Crystal & Space group & Case & Functional & Result \\
\hline
AlInSbBi & Pmm2 & - & PBE+D3(BJ) & near-Fermi-level density of states (DOS, window half-width ≈ 0.4 eV) 0.273 states/eV per atom \\
δ-molybdenum mononitride & P6$_{3}$mc & Se replacing N (SeN) (site 2 of 2), 4.17% Se & PBEsol & near-Fermi-level density of states (DOS, window half-width ≈ 0.4 eV) 0.421 states/eV per atom \\
FeMn & Pm-3m & - & LAK & near-Fermi-level density of states (DOS, window half-width ≈ 0.4 eV) 0.995 states/eV per atom; spin polarisation in the vicinity of the Fermi level -71.61 %; maximum atom-resolved spin moment 3.672 μB \\
ZrTa2C3 & P-3m1 & - & r²SCAN+rVV10 & near-Fermi-level density of states (DOS, window half-width ≈ 0.4 eV) 0.277 states/eV per atom \\
MoTiSe$_{4}$ & P$\bar{6}$m2 & vanadium replacing Mo, 1 in 4 & optB88-vdW & near-Fermi-level density of states (DOS, window half-width ≈ 0.4 eV) 0.453 states/eV per atom \\
ordered Zr$_{0.5}$Ti$_{0.5}$Si & Pmn2$_{1}$ & Hf replacing Zr (HfZr), 25% Hf & PBE & near-Fermi-level density of states (DOS, window half-width ≈ 0.4 eV) 0.379 states/eV per atom \\
Pb$_{4}$LiRh & I422 & - & PBEsol & near-Fermi-level density of states (DOS, window half-width ≈ 0.4 eV) 0.476 states/eV per atom \\
pyrite-type platinum dibismuthide & - & - & PBE & near-Fermi-level density of states (DOS, window half-width ≈ 0.4 eV) 0.406 states/eV per atom \\